Simulation summary

Formula  Space group  Functional  Remark  Excess enthalpy over a mechanical mixture of P21/m PdPtSn and P21/m NiPtSn [meV/atom]
NiPdPt2Sn2  Pm, monoclinic  DFT-LDA  doubtful: it includes the strain energy of another functional's geometry  37.93